[PET-OMat, anharmonic (SCPH), on a structure that the potential relaxed and DFT didn't] BiSn4PTe4 (I4), temperature: 300: MLIP-based SCPH lowest static phonon frequency of the superlattice at room temperature = 20 1/cm, lowest cell-doubling ω_static (SCPH, 300 K, MLIP) = 25 1/cm, anharmonicity score σ^A with quantum zero-point fluctuations at room temperature from SCPH using an MLIP = 0.35, F_vib(300 K, SCPH, MLIP) = -77.9 meV/atom, lowest temperature of dynamical stability from SCPH with an MLIP = 0.0 K, lattice anharmonicity σ at room temperature (SCPH with a machine-learned force field, zero-point effects omitted) = 0.34
[PET-OMAD, anharmonic (SCPH), on a structure that the potential relaxed and DFT didn't] Mg2CdI6 (P4_2/mnm), temperature: 300: MLIP-based SCPH lowest static phonon frequency of the superlattice at room temperature = 1 1/cm, lowest cell-doubling ω_static (SCPH, 300 K, MLIP) = 12 1/cm, anharmonicity score σ^A with quantum zero-point fluctuations at room temperature from SCPH using an MLIP = 0.38, F_vib(300 K, SCPH, MLIP) = -77.6 meV/atom, lattice anharmonicity σ at room temperature (SCPH with a machine-learned force field, zero-point effects omitted) = 0.38
[PET-MAD, anharmonic (SCPH), on a structure that the potential relaxed and DFT didn't] InI3 (P-3), temperature: 300: MLIP-based SCPH lowest static phonon frequency of the superlattice at room temperature = 12 1/cm, lowest cell-doubling ω_static (SCPH, 300 K, MLIP) = 21 1/cm, anharmonicity score σ^A with quantum zero-point fluctuations at room temperature from SCPH using an MLIP = 0.34, F_vib(300 K, SCPH, MLIP) = -82.2 meV/atom, lattice anharmonicity σ at room temperature (SCPH with a machine-learned force field, zero-point effects omitted) = 0.34
[PET-OMAD, anharmonic (SCPH), on a structure that the potential relaxed and DFT didn't] Sr3As4 (Fdd2), temperature: 300: MLIP-based SCPH lowest static phonon frequency of the superlattice at room temperature = 34 1/cm, lowest cell-doubling ω_static (SCPH, 300 K, MLIP) = 34 1/cm, anharmonicity score σ^A with quantum zero-point fluctuations at room temperature from SCPH using an MLIP = 0.23, F_vib(300 K, SCPH, MLIP) = -45.6 meV/atom, lowest temperature of dynamical stability from SCPH with an MLIP = 0.0 K, lattice anharmonicity σ at room temperature (SCPH with a machine-learned force field, zero-point effects omitted) = 0.23
[PET-OMAD, anharmonic (SCPH), on a structure that the potential relaxed and DFT didn't] Mg2CdCl6 (P4_2/mnm), temperature: 300: MLIP-based SCPH lowest static phonon frequency of the superlattice at room temperature = 23 1/cm, lowest cell-doubling ω_static (SCPH, 300 K, MLIP) = 32 1/cm, anharmonicity score σ^A with quantum zero-point fluctuations at room temperature from SCPH using an MLIP = 0.32, F_vib(300 K, SCPH, MLIP) = -25.0 meV/atom, lowest temperature of dynamical stability from SCPH with an MLIP = 0.0 K, lattice anharmonicity σ at room temperature (SCPH with a machine-learned force field, zero-point effects omitted) = 0.32
[PET-OMAD, anharmonic (SCPH), on a structure that the potential relaxed and DFT didn't] Ti3BeB5 (Amm2), temperature: 300: MLIP-based SCPH lowest static phonon frequency of the superlattice at room temperature = 136 1/cm, lowest cell-doubling ω_static (SCPH, 300 K, MLIP) = 136 1/cm, anharmonicity score σ^A with quantum zero-point fluctuations at room temperature from SCPH using an MLIP = 0.16, F_vib(300 K, SCPH, MLIP) = 87.0 meV/atom, lowest temperature of dynamical stability from SCPH with an MLIP = 0.0 K, lattice anharmonicity σ at room temperature (SCPH with a machine-learned force field, zero-point effects omitted) = 0.12